Al6 C3 N2 (R-3m, no. 166) by DFT-r2SCAN → cohesive energy 5.44 eV/atom